First-principles data

Sr7Mg [P4/mmm] by PBEsol with the coupling to phonons → linear specific heat coefficient 31.17 mJ/(mol K²)
Al₂GeSe₃Br₂ [P3̄m1] by r2SCAN+D4 → ρ 3.91 g cm⁻³, signed distance to the hull of all other phases (positive above) 36 meV per atom
Cs2TiAs2 [Ibam] by r2SCAN+rVV10 → ρ 4.20 g cm⁻³, signed distance to the hull of all other phases (positive above) -67 meV per atom, atomisation energy per atom 3.35 eV atom⁻¹
Cu₂GaAlTe₄ [I4̄2m] by the Wannier-Mott model (on r2SCAN's masses and permittivity) → Wannier-Mott exciton radius 79.1 angstrom, exciton binding energy E_b (Wannier–Mott model) 0.009 eV
CsSnI₃ [P4/mbm] by r2SCAN+rVV10 → calculated Kane energy parameter of the lowest vertical band-to-band transition 3.40 eV
EuSn3I8 [R-3m] by r2SCAN+rVV10 (remark: the magnetic order is undecided) → net magnetization 0.58 μB/atom
Ca2Pb [P63/mmc], wavelength: 300, thickness: 10 by DFT-r2SCAN → minimum plasma frequency over polarization directions 1.48 eV, second-highest principal plasma energy divided by the highest 0.92, reflectance at 300 nm 47 %, plasmonic quality factor −ε_1/ε_2 at 300 nm 0.44, L* 82, color coordinate a* -6
ordered Sr₀.₇₅Ca₀.₂₅F₂ [Pm3̄m] by DFT-r2SCAN → ρ 4.07 g cm⁻³, signed distance to the hull of all other phases (positive above) 11 meV per atom, atomisation energy per atom 5.44 eV atom⁻¹
CdTi(BO₃)₂ [R3̄c] by r2SCAN+rVV10 → heat of formation -2.62 eV atom⁻¹
Hf3GeO8 [P1] by DFT-r2SCAN → max. k_t² 5.8 %, highest longitudinal piezoelectric charge constant 11.0 pC/N, maximum longitudinal piezoelectric stress coefficient 1.75 C/m2, largest transverse piezoelectric stress coefficient e31,f of a film clamped in plane 2.07 C/m2, g_33,max 68.2 mV m/N, maximum energy harvesting figure of merit e31,f²/ε 27.8 GPa
InSBr [Pmmn] by DFT-HSE06 → calculated smallest direct gap 2.72 eV
ordered YIn₀.₅Al₀.₅ [Fm3̄m] by DFT-r2SCAN → ρ 5.31 g cm⁻³, signed distance to the hull of all other phases (positive above) 84 meV per atom, atomisation energy per atom 4.06 eV atom⁻¹, Fermi-level density of states 0.41 per eV per atom
Bi2B3N3Te4 [P321] by DFT-HSE06 → calculated E_g 0.67 eV
RhPtAlSi [P21] by DFT-r2SCAN → calculated E_g 0.00 eV
MgScAlO₄ [R3m] by GW (G0W0 from r2SCAN) → calculated E_g 7.08 eV
TaSeS [P3m1] by r2SCAN+D4 → heat of formation -1.05 eV atom⁻¹
Te₂SeO₇ [Pnma] by r2SCAN+D4 → average volume per atom 15.2 A^3/atom
BiSn₂Te₂ [R3̄m] by DFT-r2SCAN → average volume per atom 31.8 A^3/atom
Sn2ClF3 [P213] by DFT-r2SCAN → calculated smallest direct gap 4.01 eV
Li₂MgGeS₄ [P4̄2m] by DFT-HSE06 → calculated E_g 4.30 eV
Li3Sn2Cl7 [P1] by r2SCAN+rVV10 (remark: without LO-TO splitting) → ω_max(Γ) 379 cm-1
Rb4AgAu3 [Im-3m] by r2SCAN+rVV10 → average volume per atom 33.4 A^3/atom
MoTe₃SeI [P1̄] by r2SCAN, averaged at 300 K → avg. m_h* 1.21 m_0
K₂NaBP₂ [P4/mbm] by r2SCAN+rVV10 → heat of formation -0.47 eV atom⁻¹
Na₂SeO₄ [Fddd] by DFT-HSE06 → calculated E_g 5.69 eV
tetragonal scheelite BiVO₄ [I4₁/a] by r2SCAN+rVV10 → heat of formation -2.17 eV atom⁻¹
ordered LiBr₀.₅Cl₀.₅ [R3̄m] by r2SCAN+D4 → average volume per atom 18.4 A^3/atom
Na₃AgS₂ [Ibam] by DFT-HSE06 → heat of formation -0.97 eV atom⁻¹
Mg₂TiGeO₆ [R3] by DFT-r2SCAN → average volume per atom 10.0 A^3/atom
TcSiP [Cm] by DFT-r2SCAN → calculated E_g 0.00 eV
AuICl₂ [C2/m] by DFT-HSE06 → calculated smallest direct gap 2.03 eV
BaB₂C₂ [I4/mcm] by DFT-r2SCAN → average volume per atom 13.3 A^3/atom